Calculated properties

Crystal; Symmetry; Functional; Distance to the next valence band [eV]
monoclinic C16H16N6; P2_1/c; r2SCAN+rVV10; 0.00
monoclinic C7H14O6P2; C2/c; r2SCAN+rVV10; 0.00
Sr3LuRhO6; R-3c; DFT-r2SCAN; 0.14
tetragonal RbPrTe4; P4/nbm; r2SCAN+rVV10; 0.69
trigonal CaHf(PO4)2; P-3m1; DFT-r2SCAN; 0.00
trigonal Mg2CdO3; P-3m1; DFT-r2SCAN; 0.00
monoclinic Nd4Al2O9; -; DFT-r2SCAN; 0.00
trigonal KAcCr2O8; P-3m1; DFT-r2SCAN; 0.01